First-principles data

Ag₃VO₄ (silver vanadium oxide) (Fdd2, orthorhombic); r2SCAN; theoretical density: 6.46 g/cc; E_hull (compound itself excluded from the hull): 81 meV per atom; cohesive energy Ec: 4.26 eV per atom
KHgAs (P63/mmc); PBE; theoretical density: 5.53 g/cc; E_hull (compound itself excluded from the hull): -22 meV per atom; cohesive energy Ec: 1.71 eV per atom; electronic DOS g(EF): 0.05 per eV per atom
AsPrTeTh (P4/mmm, tetragonal); r2SCAN+rVV10; theoretical density: 8.10 g/cc; electronic DOS g(EF): 0.633 per eV per atom
HgTe (mercury telluride) (P2/c, monoclinic); r2SCAN+rVV10; theoretical density: 8.79 g/cc; cohesive energy Ec: 1.75 eV per atom; vs experiment: HgTe (F-43m): density 8.17 g/cm³, cohesive energy 295 kJ/mol, or 1.53 eV per atom (heats of formation)
intermetallic LuZnIn (P6₃mc, hexagonal); r2SCAN; theoretical density: 9.18 g/cc; E_hull (compound itself excluded from the hull): -52 meV per atom; cohesive energy Ec: 3.23 eV per atom; electronic DOS g(EF): 0.15 per eV per atom
Ba₆Ho₃AlO₁₂ (barium holmium aluminum oxide) (P2/c, monoclinic); HSE06; theoretical density: 6.98 g/cc; E_hull (compound itself excluded from the hull): 58 meV per atom
intermetallic ScAgSn (F-43m, cubic); r2SCAN; theoretical density: 6.63 g/cc; E_hull (compound itself excluded from the hull): 21 meV per atom; cohesive energy Ec: 3.86 eV per atom; electronic DOS g(EF): 0.12 per eV per atom
CsUTiTe5 (Pmma); r2SCAN+rVV10; theoretical density: 6.52 g/cc; E_hull (compound itself excluded from the hull): -26 meV per atom; cohesive energy Ec: 4.05 eV per atom; electronic DOS g(EF): 0.29 per eV per atom